Relaxed structures from a DFT study of O on N's site next to a vacancy of N in GaN (P63mc)

They can include metastable forms and reference structures, such as a clean host or a free molecule. Learned potentials proposed many of the starting structures, and made any amorphous part.

A periodic cell (Ga78N76O), relaxed in HSE06:
155
Lattice="11.1438 -2.7574 5.1846 -1.592 -8.2721 10.3692 6.3679 -5.5148 -10.3692" pbc="T T T"
N 7.958 -6.451 -8.418
Ga 6.359 -7.358 -7.79
N 9.551 -7.355 -5.826
N 12.74 -7.359 -5.827
N 6.364 -7.344 -5.829
N 4.753 -4.604 -5.834
Ga 6.374 -9.177 -5.176
Ga 9.559 -9.188 -5.176
Ga 4.774 -6.435 -5.178
Ga 7.958 -6.438 -5.195
Ga 11.144 -6.447 -5.181
N 12.744 -9.196 -3.262
N 15.905 -9.21 -3.269
N 6.329 -3.658 -3.256
N 6.377 -9.161 -3.216
N 9.548 -9.17 -3.217
N 4.786 -6.432 -3.219
N 7.958 -6.403 -3.229
N 11.129 -6.439 -3.223
N 3.139 -3.683 -3.23
Ga 7.95 -4.544 -2.734
Ga 4.787 -10.091 -2.587
Ga 7.96 -10.105 -2.587
Ga 11.145 -10.098 -2.598
Ga 14.323 -10.112 -2.593
Ga 12.724 -7.361 -2.596
Ga 15.903 -7.375 -2.611
Ga 6.388 -7.326 -2.551
Ga 9.528 -7.332 -2.555
Ga 4.746 -4.595 -2.603
O 7.956 -4.341 -0.822
N 6.365 -12.872 -0.64
N 4.788 -10.102 -0.634
N 7.96 -10.11 -0.637
N 11.137 -10.09 -0.642
N 14.323 -10.099 -0.637
N 3.216 -7.343 -0.619
N 6.43 -7.309 -0.586
N 9.486 -7.31 -0.588
N 12.702 -7.346 -0.633
N 4.788 -4.597 -0.648
N 11.127 -4.598 -0.647
N 3.182 -1.84 -0.639
Ga 4.775 -11.951 -0.001
Ga 7.953 -11.946 0.001
Ga 11.14 -11.933 -0.003
Ga 14.329 -11.936 0.002
Ga 3.196 -9.188 0.005
Ga 6.383 -9.178 0.014
Ga 9.539 -9.178 0.012
Ga 12.728 -9.185 0.008
Ga 4.82 -6.435 0.039
Ga 11.098 -6.438 0.033
Ga 14.304 -6.438 -0.004
Ga 3.181 -3.68 -0.001
Ga 6.308 -3.609 -0.015
Ga 1.582 -0.924 -0.005
Ga 7.96 -6.295 0.215
N 6.348 -3.634 1.916
N 9.573 -3.631 1.917
N 9.548 -14.708 1.951
N 4.763 -11.974 1.954
N 7.956 -11.983 1.955
N 11.152 -11.961 1.952
N 14.334 -11.936 1.959
N 6.362 -9.262 1.956
N 9.563 -9.262 1.955
N 3.189 -9.195 1.958
N 12.737 -9.193 1.963
N 4.905 -6.468 1.991
N 11.017 -6.469 1.987
N 1.634 -6.442 1.966
N 3.201 -3.696 1.953
Ga 7.961 -4.655 2.331
Ga 6.361 -12.886 2.587
Ga 9.558 -12.876 2.589
Ga 12.746 -12.862 2.592
Ga 7.962 -10.151 2.589
Ga 4.769 -10.132 2.59
Ga 11.155 -10.127 2.6
Ga 14.336 -10.1 2.607
Ga 3.251 -7.357 2.598
Ga 12.669 -7.356 2.598
Ga 1.606 -4.6 2.601
Ga 4.803 -4.617 2.592
Ga 11.116 -4.618 2.587
Ga 3.188 -1.852 2.587
Ga 6.372 -1.82 2.592
Ga 6.575 -7.443 2.66
Ga 9.346 -7.444 2.659
N 7.96 -4.65 4.4
N 14.325 -15.63 4.54
N 6.363 -12.867 4.55
N 9.564 -12.879 4.545
N 12.749 -12.869 4.548
N 1.584 -10.113 4.547
N 4.768 -10.114 4.545
N 7.968 -10.117 4.549
N 3.187 -7.353 4.55
N 12.739 -7.358 4.55
N 4.776 -4.599 4.544
N 11.142 -4.606 4.538
N 11.163 -10.12 4.558
N 6.357 -7.376 4.61
N 9.568 -7.378 4.609
N 1.596 -4.59 4.558
Ga 6.395 -3.704 5.133
Ga 9.527 -3.705 5.127
Ga 12.737 -14.71 5.184
Ga 7.974 -11.951 5.16
Ga 11.155 -11.957 5.187
Ga 4.749 -11.948 5.155
Ga 3.178 -9.19 5.182
Ga 6.367 -9.212 5.198
Ga 9.566 -9.212 5.205
Ga 12.754 -9.195 5.196
Ga 1.597 -6.432 5.186
Ga 4.777 -6.438 5.19
Ga 7.963 -6.446 5.178
Ga 11.148 -6.443 5.19
N 12.725 -14.709 7.138
N 11.149 -11.952 7.142
N 7.978 -11.932 7.117
N 3.168 -9.185 7.137
N 6.368 -9.195 7.149
N 1.585 -6.43 7.14
N 4.767 -6.425 7.147
N 7.963 -6.43 7.141
N 11.158 -6.439 7.147
N 9.572 -9.196 7.156
Ga 9.557 -12.873 7.767
Ga 12.74 -12.87 7.777
Ga 1.577 -10.113 7.774
Ga 4.763 -10.093 7.765
Ga 7.97 -10.096 7.772
Ga 11.17 -10.113 7.783
Ga -0.007 -7.356 7.774
Ga 3.177 -7.345 7.778
Ga 6.366 -7.344 7.768
Ga 9.559 -7.348 7.774
N 4.767 -10.073 9.717
N 7.968 -10.072 9.723
N 11.146 -10.109 9.737
N 3.18 -7.34 9.731
N 6.368 -7.334 9.726
N 9.558 -7.334 9.734
Ga 8.015 -11.882 10.355
Ga 11.141 -11.95 10.37
Ga 3.169 -9.171 10.368
Ga 6.366 -9.165 10.363
Ga 9.566 -9.165 10.37
N 11.124 -11.961 12.322
N 6.371 -9.179 12.315
N 9.558 -9.17 12.324
Ga 7.962 -10.087 12.96

A periodic cell (Ga78N76O, charge +2), relaxed in HSE06:
155
Lattice="11.1438 -2.7574 5.1846 -1.592 -8.2721 10.3692 6.3679 -5.5148 -10.3692" pbc="T T T"
N 7.966 -6.436 -8.413
Ga 6.369 -7.355 -7.777
N 6.367 -7.354 -5.819
N 9.554 -7.352 -5.821
N 12.739 -7.356 -5.834
N 4.771 -4.596 -5.819
Ga 6.368 -9.195 -5.187
Ga 4.772 -6.437 -5.189
Ga 7.959 -6.442 -5.2
Ga 11.149 -6.437 -5.187
N 6.366 -9.192 -3.23
N 9.549 -9.188 -3.232
N 12.736 -9.19 -3.232
N 15.922 -9.192 -3.228
N 4.775 -6.435 -3.232
N 7.956 -6.427 -3.21
N 11.143 -6.434 -3.232
N 3.186 -3.677 -3.23
N 6.362 -3.669 -3.211
Ga 7.956 -4.59 -2.706
Ga 4.773 -10.111 -2.593
Ga 7.959 -10.11 -2.596
Ga 11.144 -10.105 -2.597
Ga 14.328 -10.107 -2.594
Ga 6.355 -7.361 -2.6
Ga 9.561 -7.357 -2.602
Ga 12.739 -7.354 -2.594
Ga 15.918 -7.354 -2.595
Ga 4.76 -4.607 -2.598
N 6.372 -12.87 -0.637
N 4.776 -10.11 -0.639
N 7.962 -10.11 -0.639
N 11.143 -10.106 -0.641
N 14.323 -10.11 -0.64
N 3.189 -7.35 -0.64
N 6.366 -7.346 -0.642
N 9.547 -7.337 -0.642
N 12.729 -7.348 -0.639
N 4.822 -4.585 -0.644
N 11.106 -4.597 -0.64
N 3.2 -1.845 -0.643
Ga 4.777 -11.95 0.003
Ga 7.956 -11.946 0.002
Ga 11.143 -11.937 0.006
Ga 14.331 -11.94 0
Ga 3.183 -9.191 0.002
Ga 6.363 -9.21 0.004
Ga 9.554 -9.204 0.004
Ga 12.736 -9.188 0.001
Ga 7.955 -6.541 0.042
Ga 4.768 -6.439 0.005
Ga 11.148 -6.436 0.01
Ga 14.322 -6.434 -0.002
Ga 6.465 -3.795 -0.014
Ga 3.2 -3.678 0.007
Ga 1.588 -0.919 0.003
N 9.563 -14.714 1.944
N 6.39 -3.679 1.917
N 9.545 -3.681 1.949
N 7.963 -11.952 1.957
N 14.325 -11.952 1.951
N 4.777 -11.949 1.959
N 11.144 -11.947 1.954
N 3.182 -9.191 1.957
N 6.369 -9.19 1.957
N 9.551 -9.188 1.954
N 12.735 -9.191 1.953
N 1.592 -6.434 1.954
N 4.778 -6.433 1.952
N 7.961 -6.427 1.954
N 11.146 -6.435 1.956
N 3.193 -3.678 1.953
Ga 6.368 -12.869 2.59
Ga 9.557 -12.863 2.595
Ga 12.734 -12.858 2.599
Ga 4.772 -10.11 2.591
Ga 7.961 -10.111 2.593
Ga 11.146 -10.108 2.595
Ga 14.323 -10.113 2.59
Ga 3.179 -7.353 2.592
Ga 6.356 -7.358 2.601
Ga 9.566 -7.358 2.604
Ga 12.739 -7.357 2.595
Ga 1.594 -4.598 2.592
Ga 4.778 -4.597 2.586
Ga 7.965 -4.595 2.612
Ga 11.151 -4.603 2.598
Ga 3.182 -1.844 2.596
Ga 6.373 -1.842 2.591
N 14.328 -15.627 4.545
N 9.554 -12.87 4.548
N 12.737 -12.869 4.546
N 1.579 -10.11 4.549
N 11.147 -10.109 4.548
N 3.182 -7.351 4.548
N 6.371 -7.35 4.549
N 9.558 -7.351 4.549
N 12.755 -7.35 4.548
N 1.592 -4.596 4.546
N 4.783 -4.592 4.536
N 7.963 -4.595 4.548
N 11.148 -4.596 4.545
N 6.366 -12.868 4.558
N 4.772 -10.107 4.557
N 7.961 -10.109 4.552
Ga 12.736 -14.706 5.186
Ga 4.766 -11.949 5.155
Ga 7.966 -11.947 5.166
Ga 11.147 -11.947 5.185
Ga 3.172 -9.185 5.174
Ga 6.371 -9.186 5.174
Ga 9.558 -9.19 5.184
Ga 12.738 -9.191 5.186
Ga 1.589 -6.432 5.182
Ga 4.775 -6.429 5.18
Ga 7.966 -6.434 5.188
Ga 11.154 -6.435 5.188
Ga 3.186 -3.68 5.18
Ga 6.37 -3.677 5.188
Ga 9.556 -3.677 5.191
N 12.735 -14.706 7.138
N 11.138 -11.95 7.141
N 9.55 -9.192 7.14
N 1.588 -6.435 7.138
N 4.773 -6.43 7.135
N 7.961 -6.433 7.139
N 11.148 -6.434 7.14
N 7.956 -11.947 7.153
N 3.181 -9.19 7.151
N 6.366 -9.188 7.15
Ga 4.773 -10.095 7.688
Ga 9.559 -12.875 7.771
Ga 12.734 -12.868 7.774
Ga 1.583 -10.115 7.77
Ga 7.966 -10.1 7.764
Ga 11.146 -10.11 7.773
Ga -0.001 -7.353 7.779
Ga 3.182 -7.34 7.769
Ga 6.367 -7.335 7.767
Ga 9.555 -7.35 7.774
O 4.792 -10.124 9.723
N 7.936 -10.12 9.723
N 11.136 -10.113 9.729
N 3.196 -7.362 9.727
N 6.357 -7.357 9.724
N 9.545 -7.356 9.73
Ga 7.985 -11.92 10.396
Ga 11.139 -11.944 10.37
Ga 3.12 -9.157 10.393
Ga 9.565 -9.184 10.372
Ga 6.425 -9.144 10.394
N 11.139 -11.95 12.322
N 6.362 -9.193 12.312
N 9.547 -9.195 12.32
Ga 7.962 -10.105 12.971

A periodic cell (Ga78N76O, charge +2), relaxed in HSE06:
155
Lattice="11.1438 -2.7574 5.1846 -1.592 -8.2721 10.3692 6.3679 -5.5148 -10.3692" pbc="T T T"
N 7.96 -6.433 -8.415
Ga 6.367 -7.351 -7.779
N 6.367 -7.352 -5.822
N 9.552 -7.352 -5.821
N 12.738 -7.358 -5.827
N 4.776 -4.595 -5.822
Ga 6.367 -9.189 -5.182
Ga 9.547 -9.187 -5.18
Ga 4.776 -6.435 -5.185
Ga 7.958 -6.439 -5.196
Ga 11.144 -6.437 -5.185
N 6.367 -9.184 -3.221
N 9.55 -9.183 -3.222
N 12.741 -9.194 -3.24
N 15.918 -9.193 -3.239
N 4.779 -6.435 -3.223
N 7.959 -6.43 -3.216
N 11.141 -6.436 -3.225
N 3.183 -3.672 -3.236
N 6.368 -3.673 -3.216
Ga 7.959 -4.594 -2.69
Ga 4.773 -10.11 -2.596
Ga 7.959 -10.111 -2.595
Ga 11.146 -10.107 -2.597
Ga 14.33 -10.108 -2.591
Ga 6.368 -7.35 -2.589
Ga 12.741 -7.355 -2.599
Ga 15.919 -7.354 -2.596
Ga 9.551 -7.349 -2.59
Ga 4.767 -4.597 -2.604
N 6.369 -12.865 -0.641
N 4.777 -10.106 -0.64
N 7.96 -10.106 -0.637
N 11.143 -10.102 -0.642
N 14.329 -10.108 -0.64
N 3.185 -7.351 -0.64
N 12.734 -7.352 -0.643
N 6.384 -7.326 -0.608
N 9.534 -7.325 -0.609
N 4.782 -4.597 -0.645
O 7.959 -4.6 -0.623
N 11.137 -4.598 -0.646
N 3.186 -1.837 -0.642
Ga 4.778 -11.949 -0.003
Ga 7.96 -11.95 -0.002
Ga 11.143 -11.945 -0.005
Ga 14.327 -11.945 -0.001
Ga 6.367 -9.2 -0.011
Ga 9.553 -9.199 -0.012
Ga 12.739 -9.191 -0.004
Ga 4.762 -6.432 -0.005
Ga 11.157 -6.432 -0.007
Ga 14.328 -6.432 -0.009
Ga 3.173 -3.669 -0.002
Ga 6.297 -3.634 0.008
Ga 1.596 -0.913 0.001
Ga 7.959 -6.491 0.11
N 9.554 -14.711 1.95
N 11.141 -11.948 1.95
N 6.376 -9.183 1.949
N 9.542 -9.183 1.947
N 1.592 -6.429 1.95
N 4.777 -6.426 1.949
N 11.142 -6.426 1.947
N 3.186 -3.676 1.95
N 6.375 -3.695 1.935
N 9.545 -3.695 1.933
N 4.779 -11.948 1.952
N 7.96 -11.947 1.955
N 14.326 -11.949 1.952
N 3.186 -9.188 1.951
N 12.734 -9.189 1.951
Ga 6.368 -12.869 2.593
Ga 9.552 -12.87 2.592
Ga 12.736 -12.865 2.591
Ga 4.762 -10.12 2.592
Ga 7.96 -10.12 2.598
Ga 11.156 -10.121 2.592
Ga 14.327 -10.114 2.588
Ga 3.163 -7.357 2.594
Ga 6.277 -7.397 2.615
Ga 9.643 -7.398 2.614
Ga 12.754 -7.359 2.591
Ga 1.589 -4.592 2.594
Ga 4.761 -4.591 2.601
Ga 7.96 -4.566 2.586
Ga 11.158 -4.591 2.599
Ga 3.182 -1.836 2.593
Ga 6.369 -1.824 2.596
N 14.328 -15.629 4.54
N 9.554 -12.87 4.549
N 12.737 -12.868 4.543
N 1.591 -10.109 4.541
N 4.777 -10.106 4.545
N 7.961 -10.11 4.547
N 11.143 -10.107 4.541
N 12.735 -7.351 4.541
N 3.185 -7.35 4.543
N 6.376 -7.345 4.528
N 9.545 -7.346 4.528
N 1.591 -4.592 4.548
N 4.775 -4.592 4.544
N 7.961 -4.611 4.512
N 11.145 -4.593 4.541
N 6.368 -12.866 4.556
Ga 12.737 -14.705 5.183
Ga 7.966 -11.951 5.176
Ga 4.771 -11.946 5.174
Ga 11.147 -11.949 5.181
Ga 14.325 -11.949 5.181
Ga 3.181 -9.188 5.182
Ga 6.37 -9.199 5.184
Ga 9.553 -9.2 5.185
Ga 12.734 -9.19 5.182
Ga 1.59 -6.43 5.183
Ga 4.765 -6.424 5.187
Ga 7.961 -6.432 5.19
Ga 11.153 -6.424 5.188
Ga 6.363 -3.676 5.182
Ga 9.559 -3.675 5.182
N 12.737 -14.706 7.135
N 11.144 -11.945 7.135
N 3.183 -9.189 7.135
N 6.367 -9.184 7.132
N 9.551 -9.186 7.133
N 1.59 -6.432 7.136
N 4.777 -6.431 7.133
N 7.961 -6.432 7.13
N 11.142 -6.433 7.133
N 7.959 -11.946 7.154
Ga 9.564 -12.87 7.765
Ga 12.735 -12.868 7.771
Ga 1.592 -10.105 7.773
Ga 4.774 -10.095 7.766
Ga 7.96 -10.096 7.766
Ga 11.143 -10.107 7.773
Ga 0.002 -7.35 7.775
Ga 3.182 -7.348 7.772
Ga 6.367 -7.345 7.775
Ga 9.553 -7.348 7.777
N 4.786 -10.113 9.724
N 7.95 -10.113 9.723
N 11.141 -10.109 9.726
N 3.186 -7.35 9.727
N 9.55 -7.351 9.729
N 6.368 -7.35 9.726
Ga 8.031 -11.907 10.376
Ga 11.155 -11.942 10.364
Ga 3.178 -9.181 10.365
Ga 6.368 -9.178 10.37
Ga 9.558 -9.182 10.366
N 11.14 -11.948 12.316
N 6.367 -9.195 12.319
N 9.548 -9.196 12.318
Ga 7.958 -10.097 12.964

A periodic cell (Ga78N76O, charge +1, net moment 1 μB), relaxed in HSE06:
155
Lattice="11.1438 -2.7574 5.1846 -1.592 -8.2721 10.3692 6.3679 -5.5148 -10.3692" pbc="T T T"
N 7.96 -6.439 -8.417
Ga 6.364 -7.351 -7.784
N 9.552 -7.352 -5.825
N 12.74 -7.359 -5.829
N 6.365 -7.346 -5.827
N 4.764 -4.597 -5.831
Ga 6.37 -9.182 -5.181
Ga 9.553 -9.186 -5.18
Ga 4.774 -6.433 -5.184
Ga 7.959 -6.436 -5.199
Ga 11.145 -6.441 -5.186
N 12.742 -9.193 -3.25
N 15.912 -9.198 -3.254
N 6.371 -9.173 -3.221
N 9.549 -9.175 -3.222
N 4.781 -6.431 -3.225
N 7.958 -6.414 -3.227
N 11.136 -6.435 -3.228
N 3.159 -3.676 -3.234
N 6.347 -3.662 -3.241
Ga 7.954 -4.564 -2.719
Ga 4.778 -10.101 -2.592
Ga 7.959 -10.106 -2.592
Ga 11.145 -10.1 -2.597
Ga 14.327 -10.108 -2.592
Ga 12.732 -7.355 -2.598
Ga 15.912 -7.361 -2.605
Ga 6.376 -7.338 -2.577
Ga 9.54 -7.339 -2.579
Ga 4.756 -4.594 -2.606
O 7.958 -4.464 -0.747
N 6.367 -12.867 -0.641
N 4.784 -10.101 -0.637
N 7.96 -10.105 -0.638
N 11.138 -10.092 -0.641
N 14.325 -10.101 -0.638
N 3.201 -7.345 -0.63
N 6.406 -7.315 -0.606
N 9.51 -7.314 -0.607
N 12.717 -7.346 -0.638
N 4.785 -4.596 -0.648
N 11.133 -4.597 -0.648
N 3.184 -1.837 -0.641
Ga 4.777 -11.948 -0.004
Ga 7.957 -11.945 -0.001
Ga 11.141 -11.936 -0.004
Ga 14.328 -11.939 0
Ga 3.189 -9.188 -0.001
Ga 6.377 -9.183 -0.001
Ga 9.543 -9.182 -0.002
Ga 12.733 -9.185 0.002
Ga 4.793 -6.433 0.016
Ga 11.126 -6.434 0.012
Ga 14.315 -6.433 -0.007
Ga 3.178 -3.673 -0.003
Ga 6.303 -3.622 -0.006
Ga 1.59 -0.916 -0.003
Ga 7.958 -6.373 0.131
N 9.554 -14.711 1.949
N 3.195 -3.685 1.95
N 6.369 -3.675 1.924
N 9.551 -3.674 1.924
N 4.773 -11.955 1.952
N 7.959 -11.959 1.954
N 11.145 -11.95 1.951
N 14.329 -11.942 1.955
N 3.189 -9.189 1.953
N 6.373 -9.208 1.951
N 9.55 -9.209 1.951
N 12.735 -9.189 1.957
N 1.615 -6.434 1.958
N 4.845 -6.448 1.971
N 11.076 -6.448 1.968
Ga 7.96 -4.638 2.477
Ga 6.366 -12.873 2.588
Ga 9.556 -12.872 2.588
Ga 12.739 -12.862 2.59
Ga 4.77 -10.118 2.589
Ga 7.962 -10.128 2.593
Ga 11.152 -10.117 2.595
Ga 14.331 -10.105 2.597
Ga 3.209 -7.356 2.596
Ga 6.427 -7.401 2.643
Ga 9.493 -7.401 2.643
Ga 12.709 -7.356 2.594
Ga 1.599 -4.595 2.598
Ga 4.782 -4.604 2.595
Ga 11.138 -4.605 2.592
Ga 3.186 -1.843 2.588
Ga 6.374 -1.828 2.592
N 14.327 -15.629 4.539
N 9.56 -12.873 4.544
N 12.743 -12.868 4.544
N 1.589 -10.109 4.543
N 4.774 -10.107 4.543
N 7.965 -10.11 4.547
N 11.153 -10.112 4.549
N 12.738 -7.353 4.545
N 3.186 -7.349 4.546
N 4.776 -4.594 4.543
N 7.961 -4.631 4.46
N 11.144 -4.598 4.539
N 6.366 -12.864 4.551
N 6.364 -7.36 4.58
N 9.56 -7.361 4.58
N 1.594 -4.59 4.552
Ga 12.737 -14.706 5.181
Ga 11.152 -11.951 5.182
Ga 4.759 -11.944 5.161
Ga 7.971 -11.949 5.165
Ga 3.18 -9.187 5.181
Ga 6.369 -9.204 5.193
Ga 9.561 -9.205 5.198
Ga 12.745 -9.191 5.188
Ga 1.593 -6.429 5.184
Ga 4.769 -6.429 5.192
Ga 7.963 -6.44 5.19
Ga 11.153 -6.431 5.192
Ga 6.379 -3.689 5.159
Ga 9.544 -3.689 5.156
N 12.731 -14.706 7.135
N 7.97 -11.936 7.131
N 11.147 -11.947 7.137
N 3.175 -9.185 7.135
N 6.368 -9.188 7.142
N 9.563 -9.189 7.146
N 1.587 -6.43 7.138
N 4.771 -6.426 7.143
N 7.962 -6.429 7.139
N 11.152 -6.434 7.142
Ga 9.561 -12.87 7.763
Ga 12.739 -12.867 7.772
Ga 1.584 -10.108 7.773
Ga 4.768 -10.093 7.765
Ga 7.966 -10.095 7.769
Ga 11.158 -10.109 7.778
Ga -0.004 -7.352 7.774
Ga 3.178 -7.345 7.776
Ga 6.366 -7.343 7.773
Ga 9.557 -7.346 7.777
N 4.777 -10.093 9.72
N 7.959 -10.092 9.723
N 11.144 -10.108 9.731
N 3.183 -7.344 9.729
N 6.367 -7.34 9.728
N 9.554 -7.342 9.732
Ga 8.023 -11.894 10.364
Ga 11.148 -11.945 10.365
Ga 3.174 -9.175 10.366
Ga 6.366 -9.17 10.366
Ga 9.562 -9.173 10.368
N 11.131 -11.954 12.318
N 6.368 -9.187 12.317
N 9.55 -9.186 12.321
Ga 7.956 -10.098 12.961
